First-principles data

With r2SCAN, we obtain for ScMg2Ni (Cmcm) a volume per atom of 19.0 Å3/atom.

With r2SCAN, we obtain for BaPd2Se3 (P41212) a formation energy from the elements of -1.01 eV/atom.

Calculations on Be7C2N2(100) surface (P-4m2) with r2SCAN yield a surface energy σ of 1.91 J m-2.

With r2SCAN, we obtain for CsB4C2N3 (C2/c) a bulk modulus of 86 GPa.